Simulation summary

r2SCAN+D3(BJ) run on SiS2 in P42/nmc finished: isotropic shear modulus μ (Hill approximation) = 22.68 GPa, Young's modulus (Voigt–Reuss–Hill average) = 56.51 GPa, elastic stiffness constant C11 = 190.9 GPa, elastic stiffness constant C12 = -8.78 GPa, elastic stiffness constant C13 = 9.89 GPa